DFT results

Within r2SCAN meta-GGA, LiAc2NbO6 [P2_1/c, monoclinic] is found to have an electron DOS effective mass of 2.0 m0, an effective density of states at the conduction band edge at 300 K of 7e+19 per cm³, an E_CB2 − E_CB1 of 0.17 eV, an effective mass of holes of 4.6 m0, a valence-band density-of-states effective mass of 7.6 m0 and a Nv at 300 K of 5.3e+20 per cm³.
BaH2Te2O8 [P21/c] was studied in r2SCAN meta-GGA, where its electron DOS effective mass equals 0.56 m0, its effective density of states at the conduction band edge at 300 K equals 1.1e+19 per cm³, its E_CB2 − E_CB1 equals 0.33 eV, its effective mass of holes equals 17 m0, its valence-band density-of-states effective mass equals 13 m0 and its Nv at 300 K equals 1.2e+21 per cm³.
V2Si2O7 [Fd-3m, cubic] was studied in r²SCAN+U, where its electron DOS effective mass equals 4.4 m0, its effective density of states at the conduction band edge at 300 K equals 2.3e+20 per cm³, its energy difference from the first conduction band to the next with the same spin equals 0.00 eV, its separation between the spin-up and spin-down conduction band minima equals 1.09 eV, its effective mass of holes equals 3.1 m0 and its valence-band density-of-states effective mass equals 6.1 m0.
Within r²SCAN+rVV10, RbZnIF2 [Cmcm, orthorhombic] is found to have an electron DOS effective mass of 0.48 m0, an effective density of states at the conduction band edge at 300 K of 8.3e+18 per cm³, an E_CB2 − E_CB1 of 2.09 eV, an effective mass of holes of 2.0 m0, a valence-band density-of-states effective mass of 4.6 m0 and a Nv at 300 K of 2.5e+20 per cm³.
HfAuGa [F-43m, cubic] was studied in r2SCAN meta-GGA, where its electron DOS effective mass equals 1.2 m0, its effective density of states at the conduction band edge at 300 K equals 3.3e+19 per cm³, its E_CB2 − E_CB1 equals 1.26 eV, its effective mass of holes equals 0.91 m0, its valence-band density-of-states effective mass equals 4.5 m0 and its Nv at 300 K equals 2.4e+20 per cm³.
AgTeAt [C2/m, monoclinic] was studied in r²SCAN+rVV10, where its electron DOS effective mass equals 0.52 m0, its effective density of states at the conduction band edge at 300 K equals 9.5e+18 per cm³, its E_CB2 − E_CB1 equals 0.94 eV, its effective mass of holes equals 0.98 m0, its valence-band density-of-states effective mass equals 3.2 m0 and its Nv at 300 K equals 1.4e+20 per cm³.
KTbP2O7·2H2O [P2_1/c, monoclinic] was studied in r2SCAN meta-GGA, where its electron DOS effective mass equals 0.55 m0, its effective density of states at the conduction band edge at 300 K equals 1e+19 per cm³, its E_CB2 − E_CB1 equals 1.01 eV, its effective mass of holes equals 25 m0, its valence-band density-of-states effective mass equals 13 m0 and its Nv at 300 K equals 1.2e+21 per cm³.
Within r²SCAN+U, MgMn2(PO4)2 [C2] is found to have an electron DOS effective mass of 0.32 m0, an effective density of states at the conduction band edge at 300 K of 4.6e+18 per cm³, an energy difference from the first conduction band to the next with the same spin of 1.13 eV, a separation between the spin-up and spin-down conduction band minima of 0.22 eV, an effective mass of holes of 2.2 m0 and a valence-band density-of-states effective mass of 3.1 m0.
Within r²SCAN+U, Fr3TiF6 [Immm, orthorhombic] is found to have an electron DOS effective mass of 0.50 m0, an effective density of states at the conduction band edge at 300 K of 8.8e+18 per cm³, an energy difference from the first conduction band to the next with the same spin of 0.09 eV, a separation between the spin-up and spin-down conduction band minima of 0.04 eV, a valence-band density-of-states effective mass of 16 m0 and a Nv at 300 K of 1.6e+21 per cm³.
Sc3Al3C2O5 [P6_3/mmc, hexagonal] was studied in r2SCAN meta-GGA, where its electron DOS effective mass equals 1.9 m0, its effective density of states at the conduction band edge at 300 K equals 6.7e+19 per cm³, its E_CB2 − E_CB1 equals 0.00 eV, its effective mass of holes equals 0.58 m0, its valence-band density-of-states effective mass equals 1.6 m0 and its Nv at 300 K equals 5.2e+19 per cm³.
Within r²SCAN+rVV10, Na2LiBiBr6 [R3, rhombohedral] is found to have an electron DOS effective mass of 1.6 m0, an effective density of states at the conduction band edge at 300 K of 5e+19 per cm³, an E_CB2 − E_CB1 of 0.31 eV, an effective mass of holes of 4.0 m0, a valence-band density-of-states effective mass of 13 m0 and a Nv at 300 K of 1.1e+21 per cm³.
Li2CePmSe4 [P2/m, monoclinic] was studied in r2SCAN meta-GGA, where its electron DOS effective mass equals 0.85 m0, its effective density of states at the conduction band edge at 300 K equals 2e+19 per cm³, its energy difference from the first conduction band to the next with the same spin equals 0.03 eV, its valence-band density-of-states effective mass equals 29 m0, its Nv at 300 K equals 3.9e+21 per cm³ and its splitting between the top valence band and the next same-spin band equals 1.29 eV.